{"compound": "Zr3AlC2 MAX phase", "space_group": "P63/mmc, #194", "system": "In_Zr (6-fold site), on 1 of 18 sublattice sites", "method": "HISS", "D(E) averaged from about 0.4 eV below to about 0.4 eV above E_F [states/eV per atom]": 0.220}
{"compound": "Zr5GaCdIn", "space_group": "Ima2, #46", "method": "PET-OMat-S (machine-learned potential)", "B_0 [GPa]": 96}
{"compound": "Rb2CuCl2Br2", "space_group": "P21/c, #14", "system": "Ga_Cu, on 1 of 4 sublattice sites", "method": "PBEsol+D3(BJ)", "remark": "doubtful", "total spin moment per cell [μB]": 0.000, "max. atomic spin moment m_s [μB]": 0.000}
{"compound": "(100)-oriented CaRu2CP surface", "space_group": "Cmcm, #63", "system": "film 7.5 angstroms in thickness", "method": "r2SCAN meta-GGA", "surface energy [J m⁻²]": 1.8}
{"compound": "Al2B4N5P", "space_group": "R3, #146", "method": "PBEsol+D3", "remark": "doubtful: it includes the strain energy of another functional's geometry", "formation energy [eV/atom]": -0.8}
{"compound": "AgGaSe2O8", "space_group": "C2/m", "system": "neutral Ag-on-Ga antisite, 48-atom cell", "method": "r2SCAN meta-GGA", "average nearest-neighbor outward relaxation at the defect site [Å]": 0.215, "maximum displacement of a host atom from its unrelaxed position [Å]": 0.287}
{"compound": "Ba3SrCa2", "space_group": "P4/mmm, #123", "method": "WC", "D(E) averaged from about 0.2 eV below to about 0.2 eV above E_F [states/eV per atom]": 1.374, "elastic modulus C12 [GPa]": 11.41, "elastic modulus C13 [GPa]": 11.47}
{"compound": "PtPd6Au", "space_group": "P4/mmm, #123", "system": "neutral V_Pd (next to 2 Au, 8 Pd and 2 Pt), supercell of 32 atoms", "method": "r2SCAN meta-GGA", "average nearest-neighbor outward relaxation at the defect site [Å]": -0.053, "maximum displacement of a host atom from its unrelaxed position [Å]": 0.086}
{"compound": "Mo2AlSiGe2", "space_group": "Amm2, #38", "method": "vdW-DF3-opt2", "D(E) averaged from about 0.4 eV below to about 0.4 eV above E_F [states/eV per atom]": 0.408}
{"compound": "(101)-oriented Ti2Rh4Ni2B surface", "space_group": "I4/mmm, #139", "system": "film 13.2 angstroms in thickness", "method": "DFT (PBEsol)", "vacuum work function [eV]": 5.3}
{"compound": "CaHf4S8", "space_group": "R-3m", "system": "neutral Hf vacancy (site 1 of 2), 26-atom cell", "method": "HISS", "remark": "doubtful", "D(E) averaged from about 0.4 eV below to about 0.4 eV above E_F [states/eV per atom]": 0.234}
{"compound": "ScMnF5", "space_group": "C2/c", "system": "neutral F interstitial, 28-atom cell", "method": "r2SCAN+rVV10", "total spin moment per cell [μB]": 19, "max. atomic spin moment m_s [μB]": 4.205}
{"compound": "CuBSTe", "space_group": "I212121, #24", "method": "HSE06 hybrid DFT", "calculated density [g/cm³]": 5.487, "mean nearest-neighbour (NN) spacing [Å]": 2.144, "cell length a [Å]": 5.187, "cell length b [Å]": 5.662, "c [Å]": 9.646, "mean Te–neighbor distance (2 nearest neighbors) [Å]": 2.269}
{"compound": "HfPtNiZn", "space_group": "I-4m2, #119", "method": "DFT (PBEsol)", "D(E) averaged from about 0.4 eV below to about 0.4 eV above E_F [states/eV per atom]": 0.486}
{"compound": "CaTl3", "space_group": "Pm-3m, #221", "system": "neutral V_Tl, supercell size: 32 atoms, chemical potential limit: Ca-rich", "method": "SG4", "remark": "doubtful: it includes the strain energy of another functional's geometry", "E_f [eV]": 0.6}
{"compound": "Mg3Zn5O8", "space_group": "R3m, #160", "system": "Sb_Mg (site 3 of 3), on 1 of 9 sublattice sites", "method": "BEEF-vdW", "remark": "doubtful: it includes the strain energy of another functional's geometry", "energy of substitution [eV]": 5.8}
{"compound": "Fe5Pt2PdNi2", "space_group": "P4/mmm, #123", "system": "Co_Pt, with 25% cobalt", "method": "optB86b-vdW", "D(E) averaged from about 0.4 eV below to about 0.4 eV above E_F [states/eV per atom]": 0.931, "spin polarization near E_F [%]": -53.43, "total spin moment per cell [μB]": 33.32, "max. atomic spin moment m_s [μB]": 2.784}
{"compound": "(010)-oriented La5YIn6 surface", "space_group": "Immm, #71", "system": "film 7.7 angstroms in thickness", "method": "HSE06 hybrid DFT", "remark": "doubtful: it includes the strain energy of another functional's geometry", "surface energy [J m⁻²]": 1.0}
{"compound": "2H-InAs", "system": "Si_As, with 6.25% silicon", "method": "r2SCAN+D3(BJ)", "theoretical gap between the highest occupied and lowest unoccupied levels [eV]": 0.000}
{"compound": "Zn12Sb5As3O24", "space_group": "P1", "method": "r2SCAN meta-GGA", "hole effective mass m_h* harmonically averaged over directions [m_e]": 2.865, "Hill shear modulus [GPa]": 17.26, "Young's modulus E in the Hill approximation [GPa]": 43.66, "highest zone-center phonon frequency of the computed cell [1/cm]": 773.3, "mixing enthalpy with respect to P21/c Zn3As2O6 and P21/c Zn3Sb2O6 [meV atom⁻¹]": 1.006, "Poisson's ratio (Hill)": 0.265}
{"compound": "Ca2Pd7GaP3", "space_group": "I-4m2", "system": "neutral Ca-on-Pd antisite (site 3 of 4), 26-atom cell", "method": "WC", "D(E) averaged from about 0.4 eV below to about 0.4 eV above E_F [states/eV per atom]": 0.402}
{"compound": "LuScInF7", "space_group": "Immm, #71", "method": "r2SCAN meta-GGA", "theoretical band gap [eV]": 4.3}
{"compound": "Nb3WSi2C6", "space_group": "P3m1, #156", "system": "Hf_Nb (site 1 of 3), on 1 of 9 sublattice sites", "method": "DFT (PBEsol)", "remark": "doubtful: the average over energy may be far from the value at the Fermi level itself, and can even change the other way", "D(E) averaged from about 0.4 eV below to about 0.4 eV above E_F [states/eV per atom]": 0.431}
{"compound": "zinc-blende ZnTe", "system": "C_Zn, on 1 of 16 sublattice sites", "method": "DD-RSH-CAM", "theoretical width of the largest electronic gap close to E_F [eV]": 2.164, "theoretical gap between the highest occupied and lowest unoccupied levels [eV]": 2.164, "measured": "undoped ZnTe (cubic, F-43m): band gap = 2.26 eV (300 K)"}